DFT results

| Formula | Case | Theory | Remark | Result |
|---|---|---|---|---|
| amorphous HfO2 with 6.7×10¹⁴ OH/cm² | dichlorobis(cyclopentadienyl)hafnium adsorbed on a full inhibitor layer of bis(dimethylamino)dimethylsilane (bound by SiMe2(NMe2)2 + H* → SiC4H12N* + C2H7N; 1.7 per nm²), 1.19 nm² cell | r2SCAN+rVV10 | one patch of a glass that a learned potential made | nearest-neighbor distance from the molecule's Cl to inhibitor H 2.82 angstrom; Δz of the precursor's Hf from the undisturbed layer's top heavy atom, positive above it 1.2 angstrom; net QTAIM (Bader) charge of the adsorbed species 0.00 e |
| clean TiN(100) | MoO2Cl2 adsorbed on a full inhibitor layer of butylphosphonic acid (bound by BuPO3H2 → PC4H10O3* + ½ H2; 5.6 per nm²), less one molecule per cell,, 1.78 nm² cell | r2SCAN+rVV10 | the adsorbed precursor is ionized, so this holds only at about one per cell | nearest-neighbor distance from the molecule's Cl to inhibitor H 2.76 angstrom; Δz of the precursor's Mo from the undisturbed layer's top heavy atom, positive above it -0.1 angstrom; net QTAIM (Bader) charge of the adsorbed species -0.43 e |